Calculated properties

Fe3CoPdNi7 (No. 25) was studied in DFT-PBEsol, where its magnetic moment equals 1.2 μB/atom.

Sn3TiS4Se4 (No. 156) was studied in PET-MAD-S 1.6+D3(BJ) (machine-learned potential), where its formation energy equals -0.7 eV/atom.